{"formula": "layered hexagonal (held flat) Al0.67Sc0.33N with Ga on 16.7% of the cation sites", "case": "clamped to the wurtzite phase's (0001) plane at +2% biaxial strain, one quasi-random Al24Sc16Ga8N48 cell", "xc": "r²SCAN+rVV10", "average volume per cation [Å3]": 21.54, "lattice parameter ratio c/a": 1.341, "average in-plane normal stress, (σ_1 + σ_2)/2, tension positive [GPa]": -13.0}
{"formula": "Dy-doped antipolar orthorhombic Pbca Hf0.5Zr0.5O2 with 18.8% Dy on the cation sites and 4.69% charge-compensating O vacancies on the O sites", "case": "stress-free, one quasi-random Hf13Zr13Dy6O61 cell", "xc": "r²SCAN", "remark": "not checked against measurements; the antipolar phase is strongly distorted; a more distorted form of the stress-free antipolar phase is lower", "pseudocubic lattice parameter, shortest axis [Å]": 5.115, "intermediate pseudocubic lattice parameter [Å]": 5.162, "length of the longest pseudocubic cell edge [Å]": 5.237}
{"formula": "gas-phase reaction Al(N(CH3)2)2(Me-amd) → Al(N(CH3)2)2 + Me-amd", "case": "Me-amd: N,N'-dimethylacetamidinate", "xc": "a collision-limit estimate on ωB97M-V//PBE0-D3(BJ) with Lindemann falloff", "remark": "not checked against measurements", "log10(k_max / s⁻¹) at 300 °C in 100 Pa N2, with k_max an upper bound on the rate constant": -25.3}
{"formula": "amorphous ZrO2", "case": "reaction Zr-O + NH3 → Zr-NH2 + H-O of one molecule with one Zr-O bond, at one 2.02 Å bond picked for a low transition state, with the attacked Zr bonded to 6 O, and the leaving O to 3 Zr at angles of 130° and 132° to the bond", "xc": "transition-state theory on r²SCAN+rVV10", "remark": "not checked against measurements; a learned potential made the glass; other bonds change too; may be several orders of magnitude too high; the search is unsure in glasses with a metal; includes the molecule's move from another atom, where it may react more easily; the attacked bond doesn't fully break; no tunnelling or back reaction", "intrinsic rate constant at 25 °C with the molecule in place at the bond (log10 of the value in s⁻¹)": 2.2}
{"formula": "5-atom cobalt cluster on the (111) surface of iridium", "case": "lowest form found, unreacted with the surface", "xc": "r²SCAN+rVV10", "remark": "this method missed its lab check; the reference is hcp Co, though this method puts fcc lower", "formation energy per metal atom (reference: bulk metal) [eV]": 0.49}
{"formula": "single Ru adatom at a type-A step edge (square microfacet) of Ru(0001) with every third edge atom replaced by Sn", "xc": "r²SCAN+rVV10", "remark": "this method missed its lab check on barriers; the adatom is metastable, as it's lower once it enters or rearranges the surface; the saddle is unconfirmed; functionals disagree on its spin; the slab's magnetism may be an artefact; the added element's arrangement is assumed", "step-edge diffusion barrier (hopping along the step's foot) [eV]": 1.278}
{"formula": "zinc-blende BP", "sg": "F-43m", "case": "Ti on B's site, charge +1, Ti relaxed off the site", "xc": "PBEsol", "remark": "from a small supercell, whose images affect the defect strongly", "on-site force constant of Ti along the softest direction [eV/Å²]": 6.9, "on-site IFC of Ti (intermediate axis) [eV/Å²]": 24.5, "largest eigenvalue of the on-site force-constant matrix of Ti [eV/Å²]": 24.5}
{"formula": "an extra Al atom in amorphous SiO2 of ordinary density, built by bond switching", "case": "charge +2, Fermi level at mid-gap, mean over cells' lowest sites", "xc": "HSE06 on r²SCAN geometries", "remark": "not checked against measurements; the glass is a bond-switching model", "solution energy referenced to the isolated Al atom [eV]": -1.21}
{"formula": "bare Ge(111), with adatoms and rest atoms (2×2)", "case": "etch step NF3(g) → F (on 1 Ge) + NF2 (near the surface, with no covalent bond to it) (NF3 breaking its N-F bond), 1.66 nm² cell", "xc": "r²SCAN+rVV10", "remark": "not checked against measurements; the path was followed in a higher electronic state", "intrinsic activation energy (relative to the adsorbed reactant) [eV]": 0.37, "energy of the transition state relative to the isolated reactants [eV]": 0.14, "backward reaction barrier [eV]": 2.18, "overall barrier height, max(E_j − E_i) for state j after state i [eV]": 0.37}
{"formula": "ZrO2 in the monoclinic P21/c structure, cation sublattice 12.5% occupied by Mo and 6.25% vacant to compensate the dopant charge", "case": "stress-free, one quasi-random Zr26Mo4O64 cell", "xc": "r²SCAN+rVV10", "theoretical density [g/cm3]": 5.637, "effective frequency of the polar lattice vibrations [1/cm]": 337}
{"formula": "gas-phase dissociative electron attachment e⁻ + AlMe(NHMe) → Al(NHMe) + CH3⁻", "xc": "PBE0-D3(BJ)//ωB97X-D3(BJ)", "remark": "not checked against measurements", "thermodynamic energy threshold E_thr at 0 K [eV]": 1.86}
{"formula": "amorphous indium zinc oxide with an atomic In:Zn ratio of 1:2", "case": "24 In atoms, defect-free, quenched sample 2", "xc": "r²SCAN", "remark": "such values missed their lab check, which had only other elements; a learned potential made the glass", "mean absolute ¹¹⁵In quadrupolar coupling constant C_Q over all sites [MHz]": 177, "average absolute nuclear quadrupole coupling constant (C_Q) of ¹¹⁵In for the 10 sites with 5-fold oxygen coordination [MHz]": 176, "average absolute nuclear quadrupole coupling constant (C_Q) of ¹¹⁵In for the 12 sites with 6-fold oxygen coordination [MHz]": 173}
{"formula": "amorphous SiO2 with 1.4 free OH per nm²", "case": "etch step (*O)3SiF + HF(g) + HF(g) → (*O)2SiF2 + *OH + HF(g) (HF breaking the Si-O back bond, with a second HF as the proton's relay), at the Si that starts bonded to F at 1.58, O at 1.63, O at 1.63 and O at 1.65 Å, whose 1.65 Å bond breaks, 1.45 nm² cell", "xc": "rev-vdW-DF2//r²SCAN+rVV10", "remark": "r2SCAN+rVV10 missed its lab check on barriers; a lower adsorbed state, with the proton already passed, may exist; a lower path may exist; one patch of a glass that a learned potential made; one site of one small amorphous model; other bonds change too; the surface is metastable, as it has a lower form", "energy barrier from the adsorbed reactants to the transition state [eV]": 1.00, "largest forward energy span between any two states of the reaction profile, including desorption [eV]": 1.00}
{"formula": "Pb2P3O10", "sg": "Cm", "case": "r2SCAN structure, axes c < a < b", "xc": "PBEsol", "ρ·λ (constant-MFP model, with ρ taken as 3/Tr σ) [×10⁻¹⁶ Ω m²]": 42.2}
{"formula": "gas-phase dissociation Si(allyl)H3 → Si(allyl)H2 + H", "xc": "ωB97M-V//ωB97X-D3(BJ)", "remark": "not checked against measurements", "bond dissociation energy D_0 [eV]": 3.92}
{"formula": "YCoIn5", "sg": "P4/mmm", "case": "r2SCAN structure", "xc": "PBEsol", "Sharvin conductance per unit area through the (001) plane [×10¹⁵ S/m²]": 0.327, "Sharvin conductance per unit area through the (100) plane [×10¹⁵ S/m²]": 0.414, "Sharvin conductance per unit area through the (110) plane [×10¹⁵ S/m²]": 0.453, "Sharvin conductance per unit area through the (101) plane [×10¹⁵ S/m²]": 0.413, "Sharvin conductance per unit area through the (111) plane [×10¹⁵ S/m²]": 0.435}